First-principles data

At the r2SCAN level, Cu2IrO5 (P-1) shows a crystallographic density D_x of 7.90 g/cc, an energy above the convex hull of competing phases of 90 meV/atom, a cohesion energy of 4.31 eV atom⁻¹ and a total DOS at the Fermi energy of 0.27 per eV per atom. According to r2SCAN, InAlSi2S6 (I4/mcm) has a crystallographic density D_x of 2.43 g/cc, an energy above the convex hull of competing phases of 21 meV/atom and a cohesion energy of 4.14 eV atom⁻¹. At the r2SCAN level, Cu4Si3 (I-4m2) shows a crystallographic density D_x of 5.71 g/cc, an energy above the convex hull of competing phases of 57 meV/atom, a cohesion energy of 4.23 eV atom⁻¹ and a total DOS at the Fermi energy of 0.20 per eV per atom. According to r2SCAN+U+rVV10, Mn2WO7 (Immm) has a crystallographic density D_x of 6.14 g/cc and an energy above the convex hull of competing phases of 217 meV/atom. At the r2SCAN level, Pb2TiO6 (Pbcn) shows a crystallographic density D_x of 8.30 g/cc, an energy above the convex hull of competing phases of 7 meV/atom and a cohesion energy of 4.78 eV atom⁻¹. At the r2SCAN+rVV10 level, ThCu5Sb3 (P21/m) shows a crystallographic density D_x of 9.00 g/cc, an energy above the convex hull of competing phases of 37 meV/atom, a cohesion energy of 4.22 eV atom⁻¹ and a total DOS at the Fermi energy of 0.31 per eV per atom. At the r2SCAN level, Zr2GeO2 (Pmma) shows a crystallographic density D_x of 5.83 g/cc, an energy above the convex hull of competing phases of 59 meV/atom, a cohesion energy of 6.72 eV atom⁻¹ and a total DOS at the Fermi energy of 0.19 per eV per atom. According to r2SCAN+U, CuMnTeO5F (Pna21) has a crystallographic density D_x of 5.68 g/cc and an energy above the convex hull of competing phases of 8 meV/atom.